Computed values

[hybrid DFT (HSE06)] cubic MoCu (Pm-3m, #221): calculated electronic band gap = 0.00 eV